Computed values

monoclinic Ga2O3, fluorine at the oxygen position paired with a gallium vacancy defect, charge -2, on the Ga site with 4 O at 1.84 to 1.87 Å, the Ga site with 4 O at 1.84 to 1.87 Å, the Ga site with 4 O at 1.84 to 1.87 Å and the O site with 3 Ga at 1.84 to 1.94 Å, atom: F with 2 Ga at 1.96 Å and 1 O at 2.55 Å, part of the defect
functional: r²SCAN
Bader charge of F (ground state): -0.77 e